compound & symmetry & functional & remark & mixing enthalpy with respect to Pm ZrTi$_2$GeO$_8$ and Pm ZrHf$_2$GeO$_8$ [meV/atom] \\
\hline
monoclinic ZrHfTiGeO$_8$ & Pm & SCAN & doubtful: it includes the strain energy of another functional's geometry & 7.774 \\